We ran r²SCAN on Ag5 Bi2 F12 (space group C2/m) and found that its saturation magnetic polarisation J_s is 0.043 T.

When In1 Ni6 Zn1 (space group P4/mmm) is calculated with r²SCAN, the saturation magnetic polarisation J_s is 0.29 T and the degree of spin polarisation at the Fermi energy is -61 %.

We ran r²SCAN on F12 K2 Rh1 Zn3 (space group C2/m) and found that its saturation magnetic polarisation J_s is 0.039 T and its degree of spin polarisation at the Fermi energy is -65 %.

When Mo2 V7 (space group C2/m) is calculated with r²SCAN, the saturation magnetic polarisation J_s is 0.063 T and the degree of spin polarisation at the Fermi energy is -2 %.

We ran r²SCAN+rVV10 on Cs1 In1 Te3 U1 (space group P2₁/m) and found that its saturation magnetic polarisation J_s is 0.12 T and its degree of spin polarisation at the Fermi energy is 71 %.

We ran r²SCAN on Mg2Mn3CrS8 (space group C2/m) and found that its saturation magnetic polarisation J_s is 0.039 T and its degree of spin polarisation at the Fermi energy is 56 %.

We ran r²SCAN on Gd(SeO3)F (space group P-1) and found that its saturation magnetic polarisation J_s is 0.80 T.

When Sc4GaSbO (space group Cmcm) is calculated with r²SCAN, the saturation magnetic polarisation J_s is 0.12 T and the degree of spin polarisation at the Fermi energy is 12 %.

When La1 Sr4 Zn5 (space group P4/mmm) is calculated with r²SCAN, the saturation magnetic polarisation J_s is 0.011 T and the degree of spin polarisation at the Fermi energy is 2 %.

We ran r²SCAN+rVV10 on Br8 H2 Rb1 U1 (space group P1̄) and found that its saturation magnetic polarisation J_s is 0.029 T.

We ran r²SCAN on Ge1 La1 Mg1 (space group P4/nmm) and found that its saturation magnetic polarisation J_s is 0.13 T and its degree of spin polarisation at the Fermi energy is 14 %.

When Na3PdCr2Se6 (space group C2/m) is calculated with r²SCAN, the saturation magnetic polarisation J_s is 0.23 T.